{"compound": "Mo(110) on Al2O3(100) (β-gallia structure)", "method": "r2SCAN+rVV10", "remark": "this method failed a lab check: a work of adhesion's change between two substrates", "work of separation [J/m²]": 0.920, "work of adhesion (lesser of the work of separation and twice the metal surface energy) [J/m²]": 0.922, "contact angle [deg]": 137}
{"compound": "tetragonal zinc carbodiimide", "space_group": "I-42d, No. 122", "method": "r²SCAN", "net magnetization [μB/atom]": 0.0}
{"compound": "KAgO(101) covered by Ag(111)", "method": "r2SCAN+rVV10 with HSE06 band edges", "remark": "this method failed a lab check: a barrier's change between two metals on one substrate", "barrier height Φ_Bn [eV]": 0.870, "barrier height Φ_Bp [eV]": 2.09}
{"compound": "MgGeAs2(110) deposited on Li2S(110), fit 2", "method": "r2SCAN+rVV10 with HSE06 band edges", "valence band discontinuity ΔE_v (positive if higher in MgGeAs2) [eV]": 2.04, "conduction band discontinuity ΔE_c (positive if higher in MgGeAs2) [eV]": -0.770}
{"compound": "SiB3(010) deposited on CuGaTe2(110)", "method": "r2SCAN+rVV10", "work of separation [J/m²]": 2.10, "shortest interatomic distance across the interface [Å]": 2.06, "dipole-induced potential shift at the interface [eV]": 1.07}
{"compound": "InP(110) covered by ZrSi2(021), fit 2", "method": "r2SCAN+rVV10 with HSE06 band edges", "remark": "this method failed a lab check: a barrier's change between two metals on one substrate", "barrier height Φ_Bn [eV]": -0.0534, "barrier height Φ_Bp [eV]": 1.44}
{"compound": "TiRu(100) deposited on hexagonal CdS(11-20)", "method": "r2SCAN+rVV10", "remark": "this method failed a lab check: work of separation", "work of separation [J/m²]": 2.35}
{"compound": "ZnO(11-20) deposited on Ta3N5(001), fit 2", "method": "r2SCAN+rVV10", "work of separation [J/m²]": 1.59, "shortest interatomic distance across the interface [Å]": 1.97, "dipole-induced potential shift at the interface [eV]": 0.489}
{"compound": "CaB2O4(101) deposited on CaTe(100)", "method": "r2SCAN+rVV10 with HSE06 band edges", "valence band discontinuity ΔE_v (positive if higher in CaB2O4) [eV]": -3.51, "conduction band discontinuity ΔE_c (positive if higher in CaB2O4) [eV]": 1.68}
{"compound": "Ag2BaSnSe4(001) deposited on Rb2PbCl6(100)", "method": "r2SCAN+rVV10", "work of separation [J/m²]": 0.344, "shortest interatomic distance across the interface [Å]": 3.13, "dipole-induced potential shift at the interface [eV]": -0.0799}
{"compound": "tetragonal BeCdSn2P4", "space_group": "I-4, No. 82", "method": "r²SCAN", "ΔH_f [eV per atom]": -0.2}
{"compound": "Fm-3m Au(111) on Immm Li2PdO2(011)", "method": "r2SCAN+rVV10", "shortest interatomic distance across the interface [Å]": 2.61, "dipole-induced potential shift at the interface [eV]": 1.92}
{"compound": "BeTe(001)–MoSi2 interface", "method": "r2SCAN with HSE06 band edges", "remark": "this method failed a lab check: a barrier's change between two contacts on one III–V crystal; this method failed a lab check: a barrier's change between two nitrides or other such compounds on Si or Ge", "barrier height Φ_Bn [eV]": 2.16, "barrier height Φ_Bp [eV]": 0.244}
{"compound": "I-42d AgInTe2(001) on Ibam SiS2(010)", "method": "r2SCAN+rVV10 with HSE06 band edges", "valence band discontinuity ΔE_v (positive if higher in AgInTe2) [eV]": 1.15, "conduction band discontinuity ΔE_c (positive if higher in AgInTe2) [eV]": -1.93}
{"compound": "PtGe2(101) deposited on CoSi(100)", "method": "r2SCAN+rVV10", "work of separation [J/m²]": 2.82, "shortest interatomic distance across the interface [Å]": 2.38, "Φ(PtGe2) − Φ(CoSi) [eV]": -0.196}
{"compound": "Fm-3m Al(111) on P-31m SrSb2O6(10-11)", "method": "r2SCAN+rVV10 with HSE06 band edges", "remark": "this method failed a lab check: a barrier's change between two metals on one substrate", "barrier height Φ_Bn [eV]": 0.454, "barrier height Φ_Bp [eV]": 4.40}
{"compound": "Ag2GeO3(001) deposited on SrTiO3(110)", "method": "r2SCAN+rVV10", "work of separation [J/m²]": 1.47, "shortest interatomic distance across the interface [Å]": 1.73, "dipole-induced potential shift at the interface [eV]": -0.519}
{"compound": "AgIn5Se8(001) covered by YPt3(100)", "method": "r2SCAN+rVV10 with HSE06 band edges", "remark": "this method failed a lab check: a barrier's change between two metals on one substrate", "barrier height Φ_Bn [eV]": 0.635, "barrier height Φ_Bp [eV]": 0.546}
{"compound": "FeAl3Si2(110) deposited on SiS2(100)", "method": "r2SCAN+rVV10", "shortest interatomic distance across the interface [Å]": 2.33, "dipole-induced potential shift at the interface [eV]": 0.607}
{"compound": "Ge(111)–PtSi interface", "method": "r2SCAN with HSE06 band edges", "barrier height Φ_Bn [eV]": 0.424, "barrier height Φ_Bp [eV]": 0.229}
{"compound": "AlGaSb2(001)–WSi2 interface", "method": "r²SCAN", "interfacial energy γ [J/m²]": 2.20}
{"compound": "F-43m ScAuSn(110) on F-43m BP(110)", "method": "r2SCAN+rVV10", "work of separation [J/m²]": 1.91, "shortest interatomic distance across the interface [Å]": 2.42, "dipole-induced potential shift at the interface [eV]": -1.09}
{"compound": "Rb2CaH4(001) deposited on ErNiSb(100)", "method": "r2SCAN+rVV10 with HSE06 band edges", "remark": "4f levels left out", "valence band discontinuity ΔE_v (positive if higher in Rb2CaH4) [eV]": -3.50, "conduction band discontinuity ΔE_c (positive if higher in Rb2CaH4) [eV]": 0.529}
{"compound": "Zr2Si(001) deposited on ScNi2(100)", "method": "r2SCAN+rVV10", "work of separation [J/m²]": 4.04, "shortest interatomic distance across the interface [Å]": 2.35, "Φ(Zr2Si) − Φ(ScNi2) [eV]": 0.473}